Crystal; System; Functional; Remark; Highest harmonic wavenumber of the defect's atoms, with the host held [cm-1]; Bader charge of that N [e]
nitrogen substituting for oxygen in amorphous InGaZnO4 with a low density of 5.24 g/cm³; charge -1, as a nitride ion, with N bonded to Ga at 1.88 Å, Zn at 1.98 Å, In at 2.09 Å, In at 2.14 Å; DFT (r2SCAN); a learned potential made the glass; 680; -1.52